Formula	System	Method	Remark	Result
gas-phase silylation SiHCl3 + SiHCl3 → Si2Cl6 + H2	-	CCSD(T)//ωB97X-D3(BJ)	not checked against measurements	heat of reaction ΔH at 298 K 18.6 kJ mol⁻¹
gas-phase reaction Al(CH3CH(CH2)CH3)2(Me-amd) → Al(CH3CH(CH2)CH3)(Me-amd)(CH2) + CH3CHCH3	Me-amd: N,N'-dimethylacetamidinate	PBE0-D3(BJ)	not checked against measurements	ΔH_rxn at 298 K 328.6 kJ mol⁻¹; entropy change of the reaction at 298 K and 1 bar 222 J/(mol K)
gas-phase ligand-exchange reaction HfF₄ + AlI₃ → HfF₃I + AlFI₂	-	CCSD(T)//ωB97X-D3(BJ)	not checked against measurements	heat of reaction ΔH at 298 K 2.5 kJ mol⁻¹
VCl₄ + SiH₃ → VCl₃ + SiH₃Cl (abstraction, gas phase)	-	PBE0-D3(BJ)//ωB97X-D3(BJ)	the same calculation in ωB97M-V missed its lab check on transition metals' reaction enthalpies	heat of reaction ΔH at 298 K -158.8 kJ mol⁻¹